Calculations on NiCo2IrSe8 in P2/m with r2SCAN yield a 4p orbital population per Se atom (occupied states) of 4.3 and a barycentre of the filled part of the Se 4p band referenced to the Fermi energy of -4.51 eV.